Q: What does r2SCAN-D4//ωB97X-D3(BJ) give for gaseous Mo(C4H6)(CO)4 (name: (butadiene)tetracarbonylmolybdenum) (remark: not checked against measurements)?
A: The vertical ionization potential is 7.78 eV, the adiabatic ionization energy (AIE) is 7.62 eV, the vertical electron affinity is 0.70 eV, the adiabatic electron affinity including structural rearrangement of the anion is 1.23 eV and the vertical electron detachment energy of the rearranged anion is 2.05 eV.

Task: estimate the ωB97M-V//ωB97X-D3(BJ) result for gaseous ZnH(OH) (name: hydrido(hydroxo)zinc) (remark: not checked against measurements).
Answer: vertical ionization potential 10.97 eV and adiabatic ionization energy (AIE) 10.61 eV

Task: estimate the CCSD(T)//ωB97X-D3(BJ) result for gaseous CrI3 (name: chromium triiodide) (remark: not checked against measurements; includes a large, rough spin-orbit shift).
Answer: vertical ionization potential 9.03 eV

Q: What does r2SCAN-D4//ωB97X-D3(BJ) give for gaseous RuO2I2 (name: diiododioxoruthenium) (remark: not checked against measurements; the double hybrid and the other functionals disagree)?
A: The vertical ionization potential is 8.96 eV.

Task: estimate the ωB97M-V//ωB97X-D3(BJ) result for gaseous Hf(MeCp)Me (name: methyl(methylcyclopentadienyl)hafnium) (remark: not checked against measurements; spin-contaminated).
Answer: vertical ionization potential 6.33 eV, adiabatic ionization energy (AIE) 5.96 eV, vertical electron affinity 0.30 eV, adiabatic EA 0.35 eV and vertical photodetachment energy of the anion 0.36 eV

Q: What does r2SCAN-D4//ωB97X-D3(BJ) give for gaseous Hf(CH2Ph)Cl3 (name: (benzyl)trichlorohafnium) (remark: not checked against measurements)?
A: The vertical ionization potential is 8.34 eV, the adiabatic ionization energy (rearranged cation) is 7.47 eV, the vertical electron affinity is 0.72 eV, the adiabatic electron affinity including structural rearrangement of the anion is 1.13 eV and the vertical electron detachment energy of the rearranged anion is 1.71 eV.

Task: estimate the PBE0-D3(BJ)//ωB97X-D3(BJ) result for gaseous BMe2(NHMe) (name: dimethyl(methylamino)borane).
Answer: vertical ionization potential 9.39 eV

Q: What does B2GP-PLYP-D3(BJ)//ωB97X-D3(BJ) give for gaseous SnMe3(Me-amd) (name: (N,N'-dimethylacetamidinato)trimethyltin) (remark: not checked against measurements)?
A: The vertical ionization potential is 7.54 eV and the adiabatic ionization energy (AIE) is 7.18 eV.

Q: What does r2SCAN-D4//ωB97X-D3(BJ) give for gaseous Hf(NMe2)3(OiPr) (name: tris(dimethylamido)(isopropoxo)hafnium) (remark: not checked against measurements)?
A: The vertical ionization potential is 6.96 eV and the adiabatic ionization energy (AIE) is 6.61 eV.

Task: estimate the r2SCAN-D4//ωB97X-D3(BJ) result for gaseous BCl3(NMe3) (name: trichloro(trimethylamine)boron) (remark: not checked against measurements).
Answer: vertical ionization potential 9.52 eV and adiabatic IE to a weakly bound cationic complex of fragments 8.45 eV

Q: What does B2GP-PLYP-D3(BJ)//ωB97X-D3(BJ) give for gaseous SiH3(CF3) (name: (trifluoromethyl)silane) (remark: not checked against measurements)?
A: The vertical ionization potential is 12.30 eV.

Task: estimate the ωB97M-V//ωB97X-D3(BJ) result for gaseous SiBr(NMe2)2 (name: bromobis(dimethylamido)silicon) (remark: not checked against measurements).
Answer: vertical ionization potential 7.08 eV, adiabatic ionization energy (AIE) 5.69 eV, vertical electron affinity 0.88 eV, adiabatic EA 1.89 eV and vertical photodetachment energy of the anion 2.84 eV

Task: estimate the CCSD(T)//ωB97X-D3(BJ) result for gaseous InBr2 (name: indium dibromide) (remark: not checked against measurements).
Answer: vertical ionization potential 8.66 eV, adiabatic ionization energy (AIE) 7.81 eV, vertical electron affinity 2.77 eV, adiabatic EA 3.37 eV and vertical photodetachment energy of the anion 3.74 eV

Q: What does ωB97M-V//ωB97X-D3(BJ) give for gaseous BFBr2 (name: dibromofluoroborane)?
A: The vertical ionization potential is 11.00 eV and the adiabatic ionization energy (AIE) is 10.69 eV.

Task: estimate the CCSD(T)//ωB97X-D3(BJ) result for gaseous SnFCl2 (name: dichlorofluorotin) (remark: not checked against measurements).
Answer: vertical ionization potential 9.99 eV, adiabatic ionization energy (AIE) 9.01 eV, vertical electron affinity 3.43 eV, adiabatic EA 4.14 eV and vertical photodetachment energy of the anion 4.66 eV

Q: What does ωB97M-V//ωB97X-D3(BJ) give for gaseous Te(SiMe3)F (name: fluoro(trimethylsilyl)tellurium) (remark: not checked against measurements)?
A: The vertical ionization potential is 8.24 eV, the adiabatic ionization energy (AIE) is 7.96 eV, the vertical electron affinity is 0.47 eV, the adiabatic electron affinity including structural rearrangement of the anion is 1.98 eV and the vertical electron detachment energy of the rearranged anion is 3.34 eV.

Task: estimate the ωB97M-V//ωB97X-D3(BJ) result for gaseous Mg(OEt) (name: ethoxomagnesium) (remark: not checked against measurements).
Answer: vertical ionization potential 7.31 eV, adiabatic ionization energy (AIE) 7.18 eV, vertical electron affinity 1.16 eV, adiabatic EA 1.28 eV and vertical photodetachment energy of the anion 1.31 eV

Q: What does CCSD(T)//ωB97X-D3(BJ) give for gaseous FeI2(CO) (name: carbonyldiiodoiron) (remark: not checked against measurements)?
A: The vertical ionization potential is 8.74 eV, the adiabatic ionization energy (rearranged cation) is 8.96 eV and the adiabatic EA is 2.85 eV.

Task: estimate the ωB97M-V//ωB97X-D3(BJ) result for gaseous CoCl2(NMe3) (name: dichloro(trimethylamine)cobalt) (remark: not checked against measurements).
Answer: vertical ionization potential 9.34 eV, vertical electron affinity 1.23 eV, adiabatic EA 1.45 eV and vertical photodetachment energy of the anion 1.76 eV

Task: estimate the PBE0-D3(BJ)//ωB97X-D3(BJ) result for gaseous SnCl3(NSi2H6) (name: trichloro(disilylamido)tin) (remark: not checked against measurements).
Answer: vertical ionization potential 9.80 eV, vertical electron affinity 1.01 eV, adiabatic EA 2.32 eV and vertical photodetachment energy of the anion 3.71 eV

Task: estimate the ωB97M-V//ωB97X-D3(BJ) result for gaseous AlI3 (name: aluminium triiodide).
Answer: vertical ionization potential 9.68 eV and adiabatic ionization energy (AIE) 9.39 eV

Task: estimate the ωB97M-V//ωB97X-D3(BJ) result for gaseous Sb(SiH3)3 (name: tris(silyl)antimony) (remark: not checked against measurements).
Answer: vertical ionization potential 8.86 eV, adiabatic ionization energy (AIE) 7.83 eV, adiabatic EA 0.23 eV and vertical photodetachment energy of the anion 1.51 eV

Task: estimate the B2GP-PLYP-D3(BJ)//ωB97X-D3(BJ) result for gaseous WHF (name: fluorohydridotungsten) (remark: not checked against measurements).
Answer: vertical ionization potential 8.44 eV and adiabatic ionization energy (AIE) 8.24 eV

Q: What does ωB97M-V//ωB97X-D3(BJ) give for gaseous GaMe(NiPr2) (name: (diisopropylamido)(methyl)gallium) (remark: not checked against measurements)?
A: The vertical ionization potential is 6.99 eV, the adiabatic ionization energy (AIE) is 5.42 eV, the vertical electron affinity is 0.74 eV, the adiabatic EA is 1.29 eV and the vertical photodetachment energy of the anion is 1.59 eV.

Task: estimate the PBE0-D3(BJ)//ωB97X-D3(BJ) result for gaseous IrCp(NCMe) (name: (acetonitrile)(cyclopentadienyl)iridium) (remark: not checked against measurements).
Answer: vertical ionization potential 5.77 eV, adiabatic ionization energy (AIE) 5.64 eV, adiabatic EA 0.87 eV and vertical photodetachment energy of the anion 1.46 eV

Q: What does ωB97M-V//ωB97X-D3(BJ) give for gaseous TiCl2(NH2)2 (name: diamidodichlorotitanium) (remark: not checked against measurements)?
A: The vertical ionization potential is 9.96 eV, the adiabatic ionization energy (AIE) is 9.20 eV, the vertical electron affinity is 1.00 eV, the adiabatic EA is 1.76 eV and the vertical photodetachment energy of the anion is 2.23 eV.

Task: estimate the PBE0-D3(BJ)//ωB97X-D3(BJ) result for gaseous AlCl2(OtBu) (name: (tert-butoxo)dichloroaluminium) (remark: not checked against measurements; an electronic state is unsure).
Answer: vertical ionization potential 10.22 eV

Q: What does r2SCAN-D4//ωB97X-D3(BJ) give for gaseous CaI (name: calcium monoiodide) (remark: not checked against measurements)?
A: The vertical ionization potential is 5.86 eV, the adiabatic ionization energy (AIE) is 5.88 eV and the adiabatic EA is 1.15 eV.

Task: estimate the PBE0-D3(BJ)//ωB97X-D3(BJ) result for gaseous FeCp(CO) (name: carbonyl(cyclopentadienyl)iron) (remark: not checked against measurements).
Answer: vertical ionization potential 7.35 eV, vertical electron affinity 0.28 eV, adiabatic EA 0.57 eV and vertical photodetachment energy of the anion 0.73 eV

Task: estimate the CCSD(T)//ωB97X-D3(BJ) result for gaseous RuMeCl2 (name: dichloro(methyl)ruthenium) (remark: not checked against measurements).
Answer: vertical ionization potential 9.26 eV, vertical electron affinity 2.36 eV, adiabatic EA 2.50 eV and vertical photodetachment energy of the anion 2.63 eV

Task: estimate the PBE0-D3(BJ)//ωB97X-D3(BJ) result for gaseous ZnEt2(NCMe) (name: (acetonitrile)diethylzinc) (remark: not checked against measurements).
Answer: vertical ionization potential 7.58 eV and adiabatic ionization energy (AIE) 6.82 eV

Q: What does r2SCAN-D4//ωB97X-D3(BJ) give for gaseous RuCp(SiH3)(CO)2 (name: dicarbonyl(cyclopentadienyl)(silyl)ruthenium) (remark: not checked against measurements)?
A: The vertical ionization potential is 8.27 eV, the adiabatic ionization energy (AIE) is 7.88 eV, the adiabatic EA is 0.63 eV and the vertical photodetachment energy of the anion is 1.49 eV.